DFT results

Crystal  Functional  Lifetime of delocalized positrons in the perfect lattice [ps]
spinel zinc cobaltite  two-component LDA  129